Task: estimate the PET-MAD-S 1.6 (machine-learned potential) result for orthorhombic ordered Ti₀.₂₅Hf₀.₂₅Zr₀.₅ (Cmmm).
Answer: lowest optical phonon at the zone centre (negative if imaginary) 59.94 cm⁻¹